compound & case & theory & remark & result \\
\hline
Mo-site-doped 2H-MoTe$_2$ (P63/mmc) with an atomic ratio Zr/(Mo + Zr) of 4.17% (5.4×10²⁰ cm⁻³) & bulk layered crystal, periodic neutral dopants, undoped r2SCAN+rVV10 lattice, site symmetry mm2, no SOC & r2SCAN on r2SCAN+rVV10 geometries & not checked against measurements; another form is close in energy, and other methods may prefer it; its carriers are neither clearly free nor bound & mag. moment/dopant 1.97 Bohr magnetons; local magnetic moment of Zr 0.10 Bohr magnetons; magnetic moment on the atoms neighboring Zr -0.04 Bohr magnetons \\
heavily Pb-doped GaN (P6₃mc) at a doping level of 6.1×10²⁰ cm⁻³ (1.39% of Ga replaced) & neutral dopants arranged periodically, fixed undoped r2SCAN cell, without spin-orbit interaction & DFT (r2SCAN) & not checked against measurements; its carriers are neither clearly free nor bound & mag. moment/dopant 0.97 Bohr magnetons; local magnetic moment of Pb 0.20 Bohr magnetons; magnetic moment on the atoms neighboring Pb 0.57 Bohr magnetons \\
Mn-doped SiGe (F-43m, 7.3×10²⁰ cm⁻³, 3.12% of Ge sites substituted) & ordered alloy, neutral dopants in a periodic supercell, undoped r2SCAN lattice parameters, without SOC & HSE06 on r2SCAN geometries & not checked against measurements & mag. moment/dopant 3 Bohr magnetons; local magnetic moment of Mn 3.88 Bohr magnetons; magnetic moment on the atoms neighboring Mn -0.40 Bohr magnetons \\
AlSb (F-43m) with Sn on 1.56% of the Al sites (2.7×10²⁰ cm⁻³) & periodic array of neutral dopants, at the undoped r2SCAN+rVV10 lattice, no spin-orbit coupling & TASK on r2SCAN geometries & not checked against measurements & mag. moment/dopant 0.86 Bohr magnetons; local magnetic moment of Sn 0.10 Bohr magnetons; magnetic moment on the atoms neighboring Sn 0.34 Bohr magnetons \\
heavily indium-doped 4H-SiC (P6_3mc) with 1.56% silicon-site substitution (7.6×10²⁰ cm⁻³) & periodically repeated neutral dopants, h site coordinated by 4 C, r2SCAN lattice constants of the pristine host, site symmetry 3m, no SOC & DFT (r2SCAN) & not checked against measurements; another form is close in energy, and other methods may prefer it; its carriers are neither clearly free nor bound & mag. moment/dopant 0.23 Bohr magnetons; local magnetic moment of In 0.01 Bohr magnetons; magnetic moment on the atoms neighboring In 0.06 Bohr magnetons \\
In-doped ZnSe (F-43m, 6.9×10²⁰ cm⁻³, 3.12% of Zn sites substituted) & neutral dopants arranged periodically, fixed undoped r2SCAN cell, without spin-orbit interaction & DFT (r2SCAN) & not checked against measurements; its carriers are neither clearly free nor bound & mag. moment/dopant 0.68 Bohr magnetons; local magnetic moment of In 0.21 Bohr magnetons; magnetic moment on the atoms neighboring In 0.25 Bohr magnetons \\
Si$_3$Ge (space group P-4m2) in which V replaces 2.08% of the Si atoms (7.5×10²⁰ cm⁻³) & ordered-alloy crystal, periodically repeated neutral dopant, C2v site next to 2 Si and 2 Ge, fixed undoped r2SCAN cell, no spin–orbit coupling & LAK on r2SCAN geometries & not checked against measurements; another form is close in energy, and other methods may prefer it & mag. moment/dopant 1 Bohr magnetons; local magnetic moment of V 1.29 Bohr magnetons; magnetic moment on the atoms neighboring V -0.19 Bohr magnetons \\
HfS$_2$:As (space group P-3m1) with As substituting 2.08% of S, [As_S] = 6.2×10²⁰ cm⁻³ & neutral dopants periodically arranged in the layered bulk, cell fixed to the undoped r2SCAN+rVV10 one, spin-orbit interaction omitted & r2SCAN on r2SCAN+rVV10 geometries & not checked against measurements & mag. moment/dopant 1 Bohr magnetons; local magnetic moment of As 0.28 Bohr magnetons; magnetic moment on the atoms neighboring As 0.05 Bohr magnetons \\
Zr-doped GaN (P63mc, 6.25% of Ga sites substituted, 2.7×10²¹ cm⁻³) & neutral dopants arranged periodically, fixed undoped r2SCAN cell, without spin-orbit interaction & HSE06 on r2SCAN geometries & not checked against measurements; unreliable, as the coarse k-mesh may polarize the carriers falsely; dopant states pin the Fermi level, so the carrier count is an estimate & mag. moment/dopant 0.51 Bohr magnetons; local magnetic moment of Zr 0.19 Bohr magnetons; magnetic moment on the atoms neighboring Zr -0.01 Bohr magnetons \\
InAlP$_2$ (P-4m2) doped with tin to 3.4×10²⁰ cm⁻³ (3.12% of the indium sites) & ordered alloy, neutral dopants in a periodic supercell, undoped r2SCAN lattice parameters, without SOC & TASK on r2SCAN geometries & not checked against measurements; its carriers are neither clearly free nor bound & mag. moment/dopant 0.43 Bohr magnetons; local magnetic moment of Sn 0.07 Bohr magnetons; magnetic moment on the atoms neighboring Sn 0.13 Bohr magnetons \\
Tl-doped 3C-SiC (F-43m) with 3.12% of the C sites substituted (1.5×10²¹ cm⁻³) & neutral dopants arranged periodically, fixed undoped r2SCAN cell, without spin-orbit interaction & HSE06 on r2SCAN geometries & not checked against measurements & mag. moment/dopant 1 Bohr magnetons; local magnetic moment of Tl 0.22 Bohr magnetons; magnetic moment on the atoms neighboring Tl 0.19 Bohr magnetons \\
Si$_3$Ge (P-4m2) doped with nitrogen to 2.5×10²⁰ cm⁻³ (0.694% of the silicon sites) & ordered alloy, neutral dopants repeated periodically, site with 4 Si neighbors, r2SCAN lattice constants of the undoped host, site symmetry m (C$_s$), SOC neglected & LAK on r2SCAN geometries & not checked against measurements & mag. moment/dopant 1 Bohr magnetons; local magnetic moment of N 0.06 Bohr magnetons; magnetic moment on the atoms neighboring N 0.26 Bohr magnetons \\
SnO2 (P42/mnm) with V on 4.17% of the Sn sites (1.1×10²¹ cm⁻³) & periodic array of neutral dopants, at the undoped r2SCAN lattice, no spin-orbit coupling & LAK on r2SCAN geometries & not checked against measurements & mag. moment/dopant 1 Bohr magnetons; local magnetic moment of V 1.02 Bohr magnetons; magnetic moment on the atoms neighboring V -0.11 Bohr magnetons \\
2H-MoSe2 (P63/mmc) with Cl on 2.08% of the Se sites (6.7×10²⁰ cm⁻³) & bulk layered crystal, periodic array of neutral dopants, at the undoped r2SCAN+rVV10 lattice, site symmetry 3m & r2SCAN+rVV10 & not checked against measurements; another form is close in energy, and other methods may prefer it & mag. moment/dopant 0.44 Bohr magnetons \\
C-doped InP (F-43m, 3.1×10²⁰ cm⁻³, 1.56% of In sites substituted) & dopants neutral and periodically arranged, cell fixed at undoped r2SCAN+rVV10, Wyckoff site symmetry 3m, no SOC & DFT (r2SCAN) & not checked against measurements; another form is close in energy, and other methods may prefer it & mag. moment/dopant 1 Bohr magnetons; local magnetic moment of C 0.33 Bohr magnetons; magnetic moment on the atoms neighboring C 0.02 Bohr magnetons \\
Si$_3$Ge (P-4m2) doped with cadmium to 7.5×10²⁰ cm⁻³ (6.25% of the germanium sites) & ordered alloy, neutral dopants in a periodic supercell, undoped r2SCAN lattice parameters, without SOC & LAK on r2SCAN geometries & not checked against measurements; its carriers are neither clearly free nor bound & mag. moment/dopant 0.69 Bohr magnetons; local magnetic moment of Cd 0.07 Bohr magnetons; magnetic moment on the atoms neighboring Cd 0.14 Bohr magnetons \\
In-doped CdTe (F-43m, 2.3×10²⁰ cm⁻³, 1.56% of Cd sites substituted) & periodically arranged neutral impurities, cell dimensions from r2SCAN+rVV10 for the undoped crystal, no spin-orbit interaction & LAK on r2SCAN geometries & not checked against measurements; its carriers are neither clearly free nor bound & mag. moment/dopant 0.39 Bohr magnetons; local magnetic moment of In 0.10 Bohr magnetons; magnetic moment on the atoms neighboring In 0.15 Bohr magnetons \\
V-doped 3C-SiC (F-43m) with 6.25% of the Si sites substituted (3.0×10²¹ cm⁻³) & ordered doping, neutral -42m-symmetry centers, lattice parameters constrained to undoped r2SCAN values, excluding spin-orbit coupling & TASK on r2SCAN geometries & not checked against measurements; another form is close in energy, and other methods may prefer it & mag. moment/dopant 1 Bohr magnetons; local magnetic moment of V 1.09 Bohr magnetons; magnetic moment on the atoms neighboring V -0.16 Bohr magnetons \\
InGaZnO$_4$:V (R3m, 11.1% substitution on the In site, [V] = 1.4×10²¹ cm⁻³) & Ga/Zn layer-ordered crystal, periodic neutral dopants on C$_s$ sites, pristine r2SCAN cell, no SOC & DFT (r2SCAN) & not checked against measurements; another form is close in energy, and other methods may prefer it; the relaxation didn't fully converge & mag. moment/dopant 2 Bohr magnetons; local magnetic moment of V 1.87 Bohr magnetons; magnetic moment on the atoms neighboring V -0.06 Bohr magnetons \\
Hf-doped InAs (F-43m, 5.6×10²⁰ cm⁻³, 3.12% of In sites substituted) & periodically arranged neutral impurities, cell dimensions from r2SCAN+rVV10 for the undoped crystal, no spin-orbit interaction & LAK on r2SCAN geometries & not checked against measurements; dopant states pin the Fermi level, so the carrier count is an estimate & mag. moment/dopant 0.58 Bohr magnetons; local magnetic moment of Hf 0.26 Bohr magnetons; magnetic moment on the atoms neighboring Hf -0.03 Bohr magnetons \\
cubic BN (F-43m) doped with C on 6.25% of the B sites (5.3×10²¹ cm⁻³) & ordered doping, neutral 3m-symmetry centers, lattice parameters constrained to undoped r2SCAN values, excluding spin-orbit coupling & LAK on r2SCAN geometries & not checked against measurements & mag. moment/dopant 1 Bohr magnetons; local magnetic moment of C 0.46 Bohr magnetons; magnetic moment on the atoms neighboring C 0.12 Bohr magnetons \\